First-principles data

- cubic FrCdCl3 (Pm-3m, No. 221), neutral native Cd interstitial, 40-atom cell, from the pure elements: DFT-PBEsol (remark: doubtful) formation enthalpy 2.86 eV
- monoclinic In6GaTe4Se3 (Cm, No. 8), neutral missing In atom (site 3 of 6), 42-atom cell, from the pure elements: optB88-vdW (remark: doubtful: it includes the strain energy of another functional's geometry) formation enthalpy 0.17 eV